Simulation summary

With HSE, we obtain for MoBrCl$_{3}$ in C2/m, monoclinic (remark: doubtful: it includes the strain energy of another functional's geometry) an enthalpy of mixing ΔH$_{mix}$ from the C2/m end members MoBr$_{4}$ and MoCl$_{4}$ of -6.808 meV atom⁻¹.